Simulation summary

- amorphous Si3N4 with 4.3 NH2 and 4.3 NH per nm², reaction [C2H3O2]* + HfCp2Cl2 → Cl* + [C2H3O2]Hf(C5H5)2Cl (HfCp2Cl2 = dichlorobis(cyclopentadienyl)hafnium) at a full inhibitor layer of acetic acid (bound by AcOH + NH2* → C2H3O2* + NH3; 4.3 per nm²), less one molecule per cell,, 1.16 nm² cell: ωB97M-V//r2SCAN+rVV10 (remark: not checked against measurements; its edge-sharing tetrahedra may be unusually reactive; one patch of a glass that a learned potential made; the slab has a lower form) transition-state energy relative to the separated reactants 1.43 eV, surface reaction barrier starting from the adsorbed state 2.63 eV, adsorbed-product state energy with respect to the isolated reactants -0.55 eV, E(separated products) − E(separated reactants) 0.38 eV
- bare (0001) face of ruthenium, reaction MoCl5 → MoCl5* (between the inhibitors) at a full inhibitor layer of ethanol (bound by EtOH → C2H5O* + ½ H2; 5.7 per nm²), slab cell with a surface area of 1.57 nm²: r2SCAN+rVV10 (remark: not checked against measurements; the inhibitors move aside, over an unknown barrier; the top may be a constrained point on the way into the layer) transition-state energy relative to the separated reactants -1.53 eV
- clean TiN(100), reaction [C2H3O2]* + Mo(NMe2)4 → NMe2* + [C2H3O2]Mo(NMe2)3* (Mo(NMe2)4 = tetrakis(dimethylamido)molybdenum) at a full inhibitor layer of acetic acid (bound by AcOH → C2H3O2* + ½ H2; 5.6 per nm²), slab cell with a surface area of 1.78 nm²: rev-vdW-DF2//r2SCAN+rVV10 (remark: not checked against measurements; from a constrained structure, not a true saddle; its electronic state is in doubt) transition-state energy relative to the separated reactants 3.40 eV, surface reaction barrier starting from the adsorbed state 3.84 eV
- amorphous Al2O3 with 7.2 OH per nm², reaction O-[C3H9Si]* + Hf(NMe2)4 → O-Hf(NMe2)3* + [C3H9Si]NMe2 (Hf(NMe2)4 = tetrakis(dimethylamido)hafnium) at a full inhibitor layer of (dimethylamino)trimethylsilane (bound by SiMe3(NMe2) + H* → SiC3H9* + C2H7N; 2.7 per nm²), 1.11 nm² cell: r2SCAN+rVV10 (remark: not checked against measurements; from a constrained structure, not a true saddle; one patch of a glass that a learned potential made; the slab has a lower form; the true top may be higher) transition-state energy relative to the separated reactants 1.43 eV, surface reaction barrier starting from the adsorbed state 2.22 eV
- a-HfO2 slab with 6.7 surface OH per nm², reaction [C2H5O]* + Hf(OtBu)4 → OtBu* + [C2H5O]Hf(OtBu)3 (Hf(OtBu)4 = tetrakis(tert-butoxo)hafnium) at a full inhibitor layer of ethanol (bound by EtOH + OH* → C2H5O* + H2O; 5.9 per nm²), slab cell with a surface area of 1.19 nm²: optB88-vdW//r2SCAN+rVV10 (remark: not checked against measurements; from a constrained structure, not a true saddle; one patch of a glass that a learned potential made; the constraint may raise the top) transition-state energy relative to the separated reactants 1.51 eV
- bare (111) face of copper, reaction HfCpCl3 → HfCl3* + C5H5* (HfCpCl3 = trichloro(cyclopentadienyl)hafnium) at a full inhibitor layer of butanethiol (bound by BuSH → C4H9S* + ½ H2; 6.1 per nm²), slab cell with a surface area of 1.48 nm²: r2SCAN+rVV10 (remark: not checked against measurements; a surface atom is drawn up, over an unknown barrier; from a constrained structure, not a true saddle; its electronic state is in doubt) transition-state energy relative to the separated reactants 4.37 eV, surface reaction barrier starting from the adsorbed state 4.73 eV, ΔETS = ETS(with inhibitor) − ETS(without inhibitor), best site on each surface 4.51 eV
- a-SiC:H (42 at.% H, Si40C44H60), reaction Si-C + H2O → Si-OH + H-C of one molecule with one Si-C bond, at one bond of length 1.92 Å chosen for a low saddle-point energy, nearest neighbours 1 H and 3 C for the attacked Si and 4 Si for the leaving C (at 82°, 110° and 130° relative to the bond): rev-vdW-DF2 on r2SCAN+rVV10 geometries (remark: barely checked against measurements; the glass is a bond-switching model; probably about 0.2 eV too low, to judge by coupled cluster on molecules) transition-state energy relative to the gas-phase molecule and pristine glass 1.10 eV, energy barrier relative to the most stable pre-reaction complex at the bond 0.97 eV
- wz-CoO(0001) with 5.7 bridging OH nm⁻², as a model of the native oxide on cobalt, reaction O-H* + Ru(EtCp)2 → O-Ru(EtCp)* + EtCpH (Ru(EtCp)2 = bis(ethylcyclopentadienyl)ruthenium) at a full inhibitor layer of aniline (bound by aniline + OH* → C6H6N* + H2O; 3.6 per nm²), slab cell with a surface area of 1.40 nm²: HSE06-D3(BJ)//r2SCAN+rVV10 (remark: not checked against measurements; a higher saddle may lie on the way; an unconfirmed saddle; other bonds change too) transition-state energy relative to the separated reactants 2.90 eV, surface reaction barrier starting from the adsorbed state 3.76 eV, ΔETS = ETS(with inhibitor) − ETS(without inhibitor), best site on each surface 1.73 eV
- glassy SiO2, reaction Si-O + H2S → Si-SH + H-O of one molecule with one Si-O bond, one typical bond, r = 1.62 Å, θ(Si–O–Si) = 142°, nearest neighbors of attacked Si: 4 O, of leaving O: 2 Si: r2SCAN+rVV10 (remark: barely checked against measurements; a learned potential made the glass; probably about 0.2 eV too low, to judge by coupled cluster on molecules) transition-state energy relative to the gas-phase molecule and pristine glass 2.02 eV, energy barrier relative to the most stable pre-reaction complex at the bond 2.36 eV
- bare W(110), reaction Si2Cl6 → Si2Cl6* (between the inhibitors) at a full inhibitor layer of (dimethylamino)trimethylsilane (bound by SiMe3(NMe2) → SiC5H14N* + ½ H2; 2.0 per nm²), 1.48 nm² cell: optB88-vdW//r2SCAN+rVV10 (remark: not checked against measurements; the inhibitors move aside, over an unknown barrier; the top may be a constrained point on the way into the layer) transition-state energy relative to the separated reactants 0.77 eV, surface reaction barrier starting from the adsorbed state 1.45 eV
- bare (110) face of molybdenum, reaction [C5H4N]* + Mo(CO)6 → [C5H4N]Mo(CO)5* + CO at a full inhibitor layer of pyridine (bound by pyridine → C5H4N* + ½ H2; 4.6 per nm²), slab cell with a surface area of 1.54 nm²: r2SCAN+rVV10 (remark: not checked against measurements; a higher saddle may lie on the way; from a constrained structure, not a true saddle) transition-state energy relative to the separated reactants 2.84 eV, surface reaction barrier starting from the adsorbed state 3.28 eV
- bare Co(0001), reaction MoO2Cl2 → MoO2Cl* + Cl* at a full inhibitor layer of acetic acid (bound by AcOH → C2H3O2* + ½ H2; 6.8 per nm²), less one molecule per cell,, 1.47 nm² cell: r2SCAN+rVV10 (remark: not checked against measurements; the inhibitors move aside, over an unknown barrier) transition-state energy relative to the separated reactants -1.62 eV, surface reaction barrier starting from the adsorbed state 0.06 eV, adsorbed-product state energy with respect to the isolated reactants -1.93 eV
- bare C54-TiSi2(001), reaction [C5H7O2]* + Ru(tmm)(CO)3 → [C5H7O2]Ru(tmm)(CO)2* + CO (Ru(tmm)(CO)3 = tricarbonyl(trimethylenemethane)ruthenium) at a full inhibitor layer of acetylacetone (enol) (bound by Hacac → C5H7O2* + H*; 2.6 per nm²), less one molecule per cell,, 1.57 nm² cell: optB88-vdW//r2SCAN+rVV10 (remark: not checked against measurements; the slab has a lower form; the top may be a constrained point on the way into the layer) transition-state energy relative to the separated reactants 0.26 eV
- Cu2O(100) surface bearing 5.6 bridging OH groups per nm², representing the native oxide of copper, reaction O-H* + MoCl5 → O-MoCl4* + HCl at a full inhibitor layer of aniline (bound by aniline + OH* → C6H6N* + H2O; 4.2 per nm²), slab cell with a surface area of 1.43 nm²: HSE06-D3(BJ)//r2SCAN+rVV10 (remark: not checked against measurements) transition-state energy relative to the separated reactants 1.53 eV, ΔETS = ETS(with inhibitor) − ETS(without inhibitor), best site on each surface 3.54 eV, adsorbed-product state energy with respect to the isolated reactants -0.18 eV, E(separated products) − E(separated reactants) 0.14 eV
- amorphous TiO2 with 4.1 OH per nm², reaction [C5H7O2]* + Ru(tmm)(CO)3 → [C5H7O2]Ru(tmm)(CO)2* + CO (Ru(tmm)(CO)3 = tricarbonyl(trimethylenemethane)ruthenium) at a full inhibitor layer of acetylacetone (enol) (bound by Hacac + OH* → C5H7O2* + H2O; 2.0 per nm²), less one molecule per cell,, 1.46 nm² cell: r2SCAN+rVV10 (remark: not checked against measurements; an unconfirmed saddle; one patch of a glass that a learned potential made) transition-state energy relative to the separated reactants 1.30 eV, surface reaction barrier starting from the adsorbed state 2.09 eV